Calculations on C20H20Cl4CuN14 (P-1) with r2SCAN+rVV10 yield a distance to the convex hull of 352 meV atom⁻¹, a crystal binding energy relative to isolated atoms of 4.68 eV per atom and a ρ of 1.69 g/cc.
With r2SCAN meta-GGA, we obtain for Ti₃Ga₇ intermetallic (C2/m, no. 12) an imaginary dielectric function ε_2 (interband only) at 3 eV of 18 and an imaginary dielectric function ε_2 (interband only) at 5 eV of 17.
With r2SCAN+U shifted to the HSE06 gap, we obtain for MnO₁₄P₄V (P1, no. 1) a refractive index n (λ → ∞) of 1.98, an optical permittivity ε_opt of 3.94, a refractive index at 589 nm of 2.46, a long-wavelength Δn of 0.146, a birefringence value (Δn) at λ = 589 nm of 0.890 and a direct absorption onset at α = 1 μm⁻¹ of 1.87 eV.
Calculations on Y₂Se (yttrium selenide) (P3̄m1, no. 164) with HSE06 hybrid DFT yield a theoretical E_g of 0.00 eV.
Calculations on C10H4N4S4 (P21/c) with r2SCAN+rVV10 shifted to the HSE06 gap yield a theoretical absorption onset energy minus bandgap of 0.00 eV, a direct absorption onset at α = 10 μm⁻¹ of 2.33 eV, a direct absorption coefficient at 589 nm of 0.00 per μm and an ideal solar cell efficiency η (thickness L = 0.5 μm, direct absorption) of 17.7 %.
With r2SCAN meta-GGA, we obtain for ScMg₂Pd₅ intermetallic (I4/mmm, no. 139) a volume-normalised absorption cross-section of a small spherical particle in water over 400–700 nm of 14 μm²/μm³ and a volume-normalised absorption cross-section of a small spherical particle in water over 700–1350 nm of 6.4 μm²/μm³.
With r2SCAN meta-GGA, we obtain for BiF₇Si (P2₁, no. 4) an atomic volume of 13.2 A^3/atom.
With r2SCAN meta-GGA, we obtain for Zn₂In intermetallic (Fd3̄m, no. 227) a real part of the relative permittivity at 633 nm of -48 and a dielectric loss factor ε″ at 633 nm wavelength of 8.6.
With r2SCAN+rVV10, we obtain for TlInPaBr₆ (thallium indium protactinium bromide) (P3̄1c, no. 163) a density of states effective mass for electrons of 13 m_e, a 300 K effective density of conduction-band states N_C of 1.2e+21 cm⁻³, a spacing of the two lowest conduction bands in the spin channel of the CBM of 0.00 eV, an energy separation to the opposite-spin conduction band minimum of 0.42 eV, a m*_DOS,h of 21 m_e and an effective density of states at the valence band edge at room temperature of 2.4e+21 cm⁻³.
Calculations on La2Ir5Ga4 (Fmmm) with r2SCAN meta-GGA yield a magnitude of e²qQ/h at the Ga site of 44.3 MHz and a highest Ga NQR frequency of 23.6 MHz.
Calculations on Ba₂CrO₄ (barium chromium oxide) (Pnma, no. 62) with r2SCAN+U yield a d_NN(Cr–O) of 1.75 angstrom and a d_NN(Ba–O) of 2.59 angstrom.
Calculations on C10H12Cl2CuN4O2 (P-1) with r2SCAN+rVV10 yield an average QTAIM charge of Cu of 1.11 e, an average QTAIM charge of C of 0.29 e, an average QTAIM charge of O of -1.24 e, an average QTAIM charge of N of -0.92 e, an average QTAIM charge of H of 0.29 e and an average QTAIM charge of Cl of -0.68 e.